Simulation summary

Calculations on a C atom (in C3H10N, which has no bond to the surface; bonded to 3 H and C) of reacted HNEtMe (turned into C3H10N (with H from the slab, with no bond to the surface)) on (101) surface of α-cristobalite SiO2 with a single-silanol density of 4.9 nm⁻² (adsorption density 0.61 nm⁻²) with r²SCAN ΔSCF on r²SCAN+rVV10 geometries (remark: not checked against measurements; other products may be lower) yield a core-level C 1s binding-energy shift (relative to C bonded to 3 H and C in gaseous HNEtMe) of 0.42 eV, an initial-state part of the C 1s shift (relative to C bonded to 3 H and C in gaseous HNEtMe) of 1.09 eV and a final-state (screening) part of the C 1s shift (relative to C bonded to 3 H and C in gaseous HNEtMe) of -0.67 eV.
With r²SCAN ΔSCF on r²SCAN+rVV10 geometries, we obtain for a C atom (bonded to 2 O) of intact adsorbed CO2 on (2×2)-O_hcp/Ru(0001) at θ_O = 0.25 (adsorption density 0.99 nm⁻²) (remark: not checked against measurements) a core-level C 1s binding-energy shift (relative to C bonded to 2 O in gaseous CO2, after adding the adsorbate-free surface's work function) of -3.02 eV, an initial-state part of the C 1s shift (relative to C bonded to 2 O in gaseous CO2, after adding the adsorbate-free surface's work function) of 1.12 eV and a final-state (screening) part of the C 1s shift (relative to C bonded to 2 O in gaseous CO2, after adding the adsorbate-free surface's work function) of -4.14 eV.
With PBEsol ΔSCF on r²SCAN+rVV10 geometries, we obtain for a C atom (in C11H22HfN3; bonded to H and 2 C, and to Al and Ru of the surface) of reacted HfCp(NMe2)3 (split into C11H22HfN3 (on Al and Ru) and H (on Ru)) on bare RuAl (110) substrate (adsorption density 1.00 nm⁻²) (remark: not checked against measurements; other products may be lower) a core-level C 1s binding-energy shift (relative to C bonded to H, 2 C and Hf in gaseous HfCp(NMe2)3, after adding the adsorbate-free surface's work function) of -0.62 eV.
With HSE06 ΔSCF on r²SCAN geometries, we obtain for the C(N)–C(Si) center in β-Si3N4 (charge -1, on the N site with 3 Si at 1.73 to 1.74 Å, atom: C with 1 C at 1.37 Å and 2 N at 1.46 Å, part of the defect) (remark: such values missed their lab check) a core-level C 1s binding-energy shift (relative to C on Si's site at charge 0) of -2.77 eV.
Calculations on a C atom (in C12H14Hf; bonded to 3 H and C; 1.1 Å above the adsorbate-free surface's top heavy atom) of the adsorbed product of the step O-H* + O-Hf(MeCp)2(OMe)* → (O)2Hf(MeCp)2* + MeOH (earlier: Hf(MeCp)2Me(OMe) binds at O-H and loses Me as CH4) on hydroxylated monoclinic HfO2(-111), with 2.3 terminal OH and 2.3 bridging OH per nm² (coverage 0.76 per nm²) with HSE06 ΔSCF on r²SCAN+rVV10 geometries (remark: not checked against measurements; the product may have lower forms) yield a core-level C 1s binding-energy shift (relative to C bonded to 3 H and C in gaseous Hf(MeCp)2Me(OMe)) of -0.13 eV.
Calculations on a C atom (bonded to 2 H, O and C) of intact adsorbed EtOH on bare MgO (100) substrate (adsorption density 0.71 nm⁻²) with HSE06 ΔSCF on r²SCAN+rVV10 geometries (remark: not checked against measurements) yield a core-level C 1s binding-energy shift (relative to C bonded to 2 H, O and C in gaseous EtOH) of -0.99 eV.
Calculations on a C atom (bonded to 3 Si at 1.79 to 1.80 Å; 2.0 Å from the defect's centre; 5.9 Å into the 4H-SiC from the interface at the C face (000-1) of 4H-SiC) at a Si vacancy (charge -2; spin moment 2 μB; 3.9 Å into the 4H-SiC from the interface at the C face (000-1) of 4H-SiC) in a stack of SiO2 on the polar faces of 4H-SiC (model 4) with HSE06 ΔSCF (remark: atoms' shifts narrowly missed their lab check; one small model of the interface; the mean of any spin-split line) yield a core-level C 1s binding-energy shift (relative to the same atom without the defect) of -2.61 eV.
With r²SCAN ΔSCF on r²SCAN+rVV10 geometries, we obtain for a C atom (in C8H10O2Ru; bonded to O and Ru, and to 3 W of the surface; C-O 1.31 Å, C-Ru 2.03 Å, C-surface W 2.19 to 2.33 Å) of reacted tricarbonyl(2,3-dimethylbutadiene)ruthenium (split into C8H10O2Ru (on W) and CO (on W)) on pristine W(110) (adsorption density 0.88 nm⁻²) (remark: not checked against measurements; other products may be lower) a core-level C 1s binding-energy shift (relative to C bonded to O and Ru in gaseous Ru(dmbd)(CO)3, after adding the adsorbate-free surface's work function) of -3.25 eV, an initial-state part of the C 1s shift (relative to C bonded to O and Ru in gaseous Ru(dmbd)(CO)3, after adding the adsorbate-free surface's work function) of 0.17 eV and a final-state (screening) part of the C 1s shift (relative to C bonded to O and Ru in gaseous Ru(dmbd)(CO)3, after adding the adsorbate-free surface's work function) of -3.42 eV.
Calculations on a C atom (bonded to H, C and N; one of 2 alike) of intact adsorbed imidazole on (2×1)-reconstructed Si(100) surface with each dimer atom capped by one Cl (adsorption density 0.85 nm⁻²) with PBEsol ΔSCF on r²SCAN+rVV10 geometries (remark: not checked against measurements; a bond of the surface opens; less sure, as electrons probably drifted into a level that the hole pulls down) yield a core-level C 1s binding-energy shift (relative to C bonded to H, C and N in gaseous imidazole, 1.37 and 1.37 Å from its heavy neighbours) of 0.80 eV.
With HSE06 ΔSCF on r²SCAN+rVV10 geometries, we obtain for a C atom (bonded to 3 H and Ga; C-Ga 1.99 Å) of intact adsorbed GaMe3 on clean α-Al2O3(0001) slab (adsorption density 0.73 nm⁻²) (remark: not checked against measurements; at best metastable, as a reacted form is lower) a core-level C 1s binding-energy shift (relative to C bonded to 3 H and Ga in gaseous GaMe3) of 0.04 eV.
Calculations on a C atom (bonded to 3 H and Si; one of 2 alike) of intact adsorbed SiMe2(NMe2)2 on pristine Cu(111) (adsorption density 1.14 nm⁻²) with r²SCAN ΔSCF on r²SCAN+rVV10 geometries (remark: not checked against measurements; the hole is probably overscreened in this small cell) yield a core-level C 1s binding-energy shift (relative to C bonded to 3 H and Si in gaseous SiMe2(NMe2)2, after adding the adsorbate-free surface's work function) of 0.00 eV and a final-state (screening) part of the C 1s shift (relative to C bonded to 3 H and Si in gaseous SiMe2(NMe2)2, after adding the adsorbate-free surface's work function) of -1.90 eV.
Calculations on a C atom (bonded to 3 C and Ru; one of 2 alike) of intact adsorbed Ru(EtCp)2 on pristine Ir(111) (adsorption density 0.98 nm⁻²) with RPBE ΔSCF on r²SCAN+rVV10 geometries (remark: not checked against measurements; partly dissociated, with a bond stretched by over 18%; at best metastable, as a reacted form is lower; the hole is probably overscreened in this small cell; a charge-transfer final state, so the main line may lie higher) yield a core-level C 1s binding-energy shift (relative to C bonded to 3 C and Ru in gaseous Ru(EtCp)2, after adding the adsorbate-free surface's work function) of 0.81 eV.
Calculations on a C atom (bonded to H and 2 C; one of 2 alike) of intact adsorbed (benzene)(1,3-cyclohexadiene)ruthenium on O-covered Mo(110) (0.50 ML, threefold sites, 2×1) (adsorption density 0.89 nm⁻²) with PBEsol ΔSCF on r²SCAN+rVV10 geometries (remark: not checked against measurements; partly dissociated, with a bond stretched by over 18%; at best metastable, as a reacted form is lower) yield a core-level C 1s binding-energy shift (relative to C bonded to H, 2 C and Ru in gaseous Ru(C6H6)(chd), 1.41, 1.42 and 2.21 Å from its heavy neighbours, after adding the adsorbate-free surface's work function) of -1.43 eV.
With HSE06 ΔSCF on r²SCAN geometries, we obtain for C on O's site next to interstitial H in beta-Ga2O3 (C2/m) (charge +3, on the O site with 3 Ga at 1.84 to 1.94 Å, atom: C with 1 H at 1.09 Å, 2 O at 1.46 Å and 1 Ga at 2.00 Å, part of the defect) (remark: such values missed their lab check) a core-level C 1s binding-energy shift (relative to interstitial C at charge +4) of -4.69 eV.
Calculations on a C atom (in CH3; bonded to 3 H, and to Si of the surface) of reacted GaMe3 (split into C2H6Ga (on Ge) and CH3 (on Si)) on (100)-oriented Si0.5Ge0.5 in the 2×1 dimer reconstruction with one chemisorbed H at every dimer atom (adsorption density 0.82 nm⁻²) with HSE06 ΔSCF on r²SCAN+rVV10 geometries (remark: not checked against measurements; one random arrangement of the alloy; other products may be lower) yield a core-level C 1s binding-energy shift (relative to C bonded to 3 H and Ga in gaseous GaMe3) of -0.52 eV.
With PBEsol ΔSCF on r²SCAN+rVV10 geometries, we obtain for a C atom (in CH3Al; bonded to 3 H and Al) of reacted AlMe3 (split into CH3Al (on Co and Si) and 2 × CH3 (on Si)) on bare CoSi2(111) slab whose topmost trilayer is Si–Co–Si (adsorption density 0.91 nm⁻²) (remark: not checked against measurements; other products may be lower) a core-level C 1s binding-energy shift (relative to C bonded to 3 H and Al in gaseous AlMe3, after adding the adsorbate-free surface's work function) of -1.11 eV.
With r²SCAN ΔSCF on r²SCAN+rVV10 geometries, we obtain for a C atom (in C9H24HfN3; bonded to 3 H and C; one of 3 alike) of the adsorbed product of the step O-H* + Hf(NEtMe)4 → O-Hf(NEtMe)3* + HNEtMe on hydroxylated m-ZrO2(-111) slab with 4.5 bridge-bonded OH per nm² of surface (adsorption density 0.75 nm⁻²) (remark: not checked against measurements; the product may have lower forms) a core-level C 1s binding-energy shift (relative to C bonded to 3 H and C in gaseous Hf(NEtMe)4) of -0.57 eV, an initial-state part of the C 1s shift (relative to C bonded to 3 H and C in gaseous Hf(NEtMe)4) of 0.17 eV and a final-state (screening) part of the C 1s shift (relative to C bonded to 3 H and C in gaseous Hf(NEtMe)4) of -0.74 eV.
Calculations on a C atom (in C3H9Si; bonded to 3 H and Si, and to Ti of the surface) of reacted SiMe3Cl (split into C3H9Si (on N and Ti) and Cl (on Ti)) on bare TiN(100) (coverage 0.86 per nm²) with r²SCAN ΔSCF on r²SCAN+rVV10 geometries (remark: not checked against measurements; other products may be lower) yield a core-level C 1s binding-energy shift (relative to C bonded to 3 H and Si in gaseous SiMe3Cl, after adding the adsorbate-free surface's work function) of -2.31 eV, an initial-state part of the C 1s shift (relative to C bonded to 3 H and Si in gaseous SiMe3Cl, after adding the adsorbate-free surface's work function) of -0.20 eV and a final-state (screening) part of the C 1s shift (relative to C bonded to 3 H and Si in gaseous SiMe3Cl, after adding the adsorbate-free surface's work function) of -2.11 eV.
With PBEsol ΔSCF on r²SCAN+rVV10 geometries, we obtain for a C atom (in C10H14InO4; bonded to 3 H and C; one of 4 alike) of the adsorbed product of the step O-H* + In(acac)3 → O-In(acac)2* + Hacac on amorphous InGaZnO4 with 6.9 OH per nm² (coverage 0.86 per nm²) (remark: not checked against measurements; one small patch, and a learned potential made the glass; the surface is metastable, as it has a lower form; the product may have lower forms) a core-level C 1s binding-energy shift (relative to C bonded to 3 H and C in gaseous In(acac)3) of -0.67 eV.
Calculations on a C atom (in CH3; bonded to 3 H, and to Zn of the surface) of reacted InMe3 (split into C2H6In (on O) and CH3 (on Zn)) on hydroxyl-covered wurtzite-type ZnO(0001) bearing 5.6 bridge-bonded OH groups per square nanometer (adsorption density 0.92 nm⁻²) with r²SCAN ΔSCF on r²SCAN+rVV10 geometries (remark: not checked against measurements; the slab has an unscreened polarization field; other products may be lower) yield a core-level C 1s binding-energy shift (relative to C bonded to 3 H and In in gaseous InMe3) of -3.22 eV, an initial-state part of the C 1s shift (relative to C bonded to 3 H and In in gaseous InMe3) of -1.80 eV and a final-state (screening) part of the C 1s shift (relative to C bonded to 3 H and In in gaseous InMe3) of -1.42 eV.
With RPBE ΔSCF on r²SCAN+rVV10 geometries, we obtain for a C atom (bonded to 2 H and 2 C; one of 2 alike) of intact adsorbed BuSH on bare C54-TiSi2(001) (coverage 0.64 per nm²) (remark: not checked against measurements; the thin slab distorts; the surface is metastable, as it has a lower form; the hole is probably overscreened in this small cell) a core-level C 1s binding-energy shift (relative to C bonded to 2 H and 2 C in gaseous BuSH, 1.52 and 1.53 Å from its heavy neighbours, after adding the adsorbate-free surface's work function) of -1.19 eV.
Calculations on a C atom (bonded to 3 H and C) of intact adsorbed acetic acid on bare InP (110) substrate (adsorption density 0.68 nm⁻²) with PBEsol ΔSCF on r²SCAN+rVV10 geometries (remark: not checked against measurements) yield a core-level C 1s binding-energy shift (relative to C bonded to 3 H and C in gaseous AcOH) of -0.88 eV.
With r²SCAN ΔSCF on r²SCAN+rVV10 geometries, we obtain for a C atom (bonded to 3 H and Si; one of 3 alike) of intact adsorbed SiMe3(NMe2) on hydroxylated (001) surface of anatase TiO2 with 4.7 terminal OH groups per nm² (adsorption density 0.78 nm⁻²) (remark: not checked against measurements; the real surface's full reconstruction is left out; at best metastable, as a reacted form is lower) a core-level C 1s binding-energy shift (relative to C bonded to 3 H and Si in gaseous SiMe3(NMe2)) of -0.41 eV, an initial-state part of the C 1s shift (relative to C bonded to 3 H and Si in gaseous SiMe3(NMe2)) of 0.78 eV and a final-state (screening) part of the C 1s shift (relative to C bonded to 3 H and Si in gaseous SiMe3(NMe2)) of -1.19 eV.